crystal  symmetry  system  method  remark  result
Rh4CoGa5  P4/mmm, #123  (110) face, film thickness 4.2 Å  GGA-PBEsol  -  workfunction 4.84 eV
FeNiGa2  P4/mmm, #123  zinc on the gallium site, 1 of 16 replaced  vdW-DF2  -  density of states N(E) averaged over approximately EF ± 0.4 eV 0.529 states/eV per atom
Ca2MnBr6  C2/m, #12  2D sheet, 1L  HSE12s  -  calculated energy gap 5.34 eV
FeRhCu2  I-4m2  (100) surface, 7.3 Å film  HSEsol  -  density of states N(E) averaged over approximately EF ± 0.2 eV 0.319 states/eV per atom; spin polarisation near the Fermi level -42.91 %; maximum spin magnetic moment on a single atom 3.628 Bohr magnetons
NiV2Se6  C2/m, #12  titanium on the vanadium site, 1 of 6 replaced  PET-MAD-S 1.6 (machine-learned potential)  doubtful: it includes the strain energy of another functional's geometry  substitution energy -1.15 eV
lanthanum tantalate  Cmc21, #36  rhodium on the tantalum site, 1 of 4 replaced  HSE  doubtful: it includes the strain energy of another functional's geometry  substitution energy 9.41 eV
Ta2MoPd  P4/mmm  -  r²SCAN  -  average volume per atom 16.6 A^3/atom
AgCu  Cmmm, #65  (001) face, film thickness 9.6 Å  PET-MAD-S 1.6 (machine-learned potential)  -  surface energy 1.37 J m-2
Sr2IrZn  R3m, #160  zirconium on the strontium site (site 1 of 2), 1 of 14 replaced  GAM  -  density of states N(E) averaged over approximately EF ± 0.4 eV 0.624 states/eV per atom
AlB2-type scandium diboride  -  (10-11) face, film thickness 12.8 Å  SevenNet-0 (machine-learned potential)  -  surface energy 1.81 J m-2
TiTa2Nb6  C2/m, #12  (001) face, film thickness 20.1 Å  r²SCAN  -  workfunction 3.88 eV
Pd9CuSn2  P4/mmm, #123  aluminum on the tin site, 1 of 4 replaced  GGA-PBEsol  -  density of states N(E) averaged over approximately EF ± 0.4 eV 0.819 states/eV per atom
OsGa2  Fddd, #70  (001) face, film thickness 4.3 Å  BLYP  -  calculated energy gap 0.00 eV
Sr2NiCuP2  P-6m2  (11-20) surface, 5.9 Å film  HSE  doubtful: it includes the strain energy of another functional's geometry  surface energy 1.00 J m-2
ScPd2In7  I4/mmm, #139  (100) face, film thickness 4.5 Å  HSE  -  calculated energy gap 0.00 eV
MnCoSn4  I422, #97  (100) face, film thickness 6.4 Å  MACE-MPA-0 (machine-learned potential)  -  surface energy 0.70 J m-2
AlCl3  R-3  sheet, 2 layers  rVV10  -  E_vac − E_VBM 8.01 eV
KFeAgF6  C2, #5  -  r²SCAN  doubtful  hole conductivity effective mass (directional harmonic mean) 7.234 mₑ
V3Mo  Immm, #71  (100) face, film thickness 9.0 Å  WC  doubtful: it includes the strain energy of another functional's geometry  surface energy 3.11 J m-2
Rh5CuAl4  P4/mmm, #123  (110) face, film thickness 8.4 Å  HISS  -  workfunction 4.71 eV
Ta3B2  P4/mbm, #127  tungsten on the tantalum site (12-fold site), 1 of 18 replaced  r²SCAN  -  substitution energy -0.03 eV
HfMoFe4  F-43m, #216  neutral molybdenum-on-hafnium antisite defect, simulation box of 24 atoms  MS0  doubtful  density of states N(E) averaged over approximately EF ± 0.4 eV 0.852 states/eV per atom; spin polarisation near the Fermi level -0.60 %; total spin magnetic moment of the cell 23.89 Bohr magnetons; maximum spin magnetic moment on a single atom 1.956 Bohr magnetons
hexagonal diamond silicon  P63/mmc, #194  (10-11) face, H-terminated 7.3 Å slab  HSE12s  -  E_vac − E_VBM 5.19 eV
Pd6Te5S  R32, #155  -  LDA  doubtful: it includes the strain energy of another functional's geometry  ΔEf -0.33 eV/atom
InGaSSe  Pmn21, #31  -  GGA-PBEsol  -  calculated direct gap Eg,dir 1.424 eV
CuAsF5  C2/c  sheet, 1 layer  r²SCAN+D4  not the ground state  ΔEf -1.97 eV/atom
SrCaSb  I4/mmm  Si substituting for Sb, 1 in 10  r²SCAN  -  lattice parameter along the a axis 4.864 angstrom; c 17.30 angstrom; average bond length at the dopant site (9 nearest neighbors) 3.309 angstrom; change in average atomic volume -1.381 %
CrIr5  Amm2, #38  -  r²SCAN  -  density of states N(E) averaged over approximately EF ± 0.4 eV 0.874 states/eV per atom
Zr2Ti3Al  P-62c, #190  -  GGA-PBEsol  -  density of states N(E) averaged over approximately EF ± 0.4 eV 1.238 states/eV per atom
SrVCoP2  I-4m2  (100) surface, 3.8 Å film  HSE  doubtful  E_vac − E_VBM 4.45 eV
MgNi2Al  P4/mmm  (110) surface, 4.1 Å film  GGA-PBEsol  -  density of states N(E) averaged over approximately EF ± 0.2 eV 0.768 states/eV per atom
TiPt3S3Se5  Cm, #8  -  HSE06+D3(BJ)  -  calculated largest energy gap near the Fermi level 0.582 eV; calculated E_LUMO − E_HOMO 0.582 eV